DFT results

Task: estimate the WC result for Mg5Cd3S8 (P-4) (+1% uniaxial strain along [100], other dimensions held).
Answer: ΔE vs. the undeformed cell 0.520 meV atom⁻¹ and stress along the uniaxial loading direction (positive for tension) 0.692 GPa

Task: estimate the GGA-PBEsol result for RbGeBr2I (P4/mmm) (at 8 GPa).
Answer: cell volume per atom 28.5 Å^3/atom

In experiments on CdTe (F-43m), the shear modulus is 14.2 GPa. In experiments on CdTe (zincblende, F-43m), the Young's modulus is 37 GPa.
Task: estimate the GGA-PBE result for wurtzite CdTe (P63mc).
Answer: G_Hill 12.82 GPa, VRH Young's modulus 34.31 GPa, elastic stiffness constant C11 53.59 GPa, elastic stiffness constant C12 28.93 GPa, elastic stiffness constant C13 23.01 GPa and elastic stiffness constant C33 62.13 GPa

Q: What does GGA-PBE give for GeSi2N4 (Pm) (+2% biaxial strain in the (001) plane)?
A: The cell volume per atom is 11.7 Å^3/atom.